Computed values

| formula | case | functional | remark | energy to move that O into the electrode [eV] |
|---|---|---|---|---|
| MFM capacitor of o-phase (Pca21) Hf0.5Zr0.5O2 (001) with its ZrN(001) top and bottom electrodes shorted | 8 cation planes thick, ordered alloy, rock-salt ZrN strained to fit the film, abrupt single-domain model, polarization counted from cubic fluorite, polarized from bottom to top, with one O moved from the film's outermost layer into the electrode at the top interface, one per 53 Å², neutral cell | PBEsol on r2SCAN+rVV10 geometries | the same calculation in r2SCAN+rVV10 missed its lab check | 3.14 |